We ran MS-B86bl on the (100) facet of AuCuIn in I4mm (thickness t = 8.5 Å) and found that its work function is 4.13 eV.
We ran r2SCAN+D3(BJ) on the (100) facet of MgAgZn2 in I-4m2 (thickness t = 8.2 Å) and found that its work function is 4.00 eV.
When the (10-10) facet of RuIr2Co2 in P-3m1 (thickness t = 4.6 Å) is calculated with DFT (LDA), the work function is 4.78 eV.
We ran DFT-PBEsol on the (010) facet of GeSiC in Cm (thickness t = 9.9 Å) and found that its work function is 4.46 eV.
We ran DFT-r2SCAN on the (001) facet of NbW3Mo2 in Imma (thickness t = 9.0 Å) and found that its work function is 4.65 eV.
When the (10-10) surface of BaIr in P63/mmc (11.3 Å film) is calculated with DFT-HSE06 (remark: doubtful: the cells may differ in a second way, such as a distortion that only some of them made, so their differences needn't come from the stated change), the work function is 2.87 eV.
When the (001) facet of Y4ScAs5 in I4/m (thickness t = 8.5 Å) is calculated with HLE17, the work function is 4.61 eV.
We ran DFT-r2SCAN on the (100) facet of MnGaAl2 in I4/mmm (thickness t = 5.6 Å) and found that its work function is 4.59 eV.
When the (001) facet of MnSbTe in P21/c (thickness t = 5.9 Å) is calculated with PBEsol+SOC, the work function is 4.42 eV.
When the (11-20) surface of UPt in R-3m (7.1 Å film) is calculated with DFT-HSE06 (remark: doubtful), the work function is 3.54 eV.
When the (010) surface of AgSn2As3 in Cc (19.2 Å film) is calculated with DFT-PBEsol, the work function is 4.63 eV.
We ran DFT-r2SCAN on the P(S) defect (next to 2 Nb and 1 W) in a sheet of NbWS2Te2 (1 out of 12) (remark: doubtful: the cells may differ in a second way, such as a distortion that only some of them made, so their differences needn't come from the stated change) and found that its work function is 5.03 eV.